Computed values

RPBE//rev-vdW-DF2 run on cleavage reaction H₂O₂(a) → 2 OH(a) on the CO-covered Mo(110) facet (12.5 CO per square nanometre), cell cross-section 1.12 nm^2 (remark: no saddle was found on the path; the reactant is unbound in this method, so this means little) finished: barrier along the proposed path, relative to the adsorbed reactant = 0.00 eV
RPBE//rev-vdW-DF2 run on the reaction Al(CH3CH(CH2)CH3)3I* → Al(CH3CH(CH2)CH3)3* + I* on Al/Cu-terminated θ-CuAl2(101) (remark: no saddle was found on the path; the top lies below the separated reactants or products) finished: barrier along the proposed path, relative to the adsorbed reactant = -0.05 eV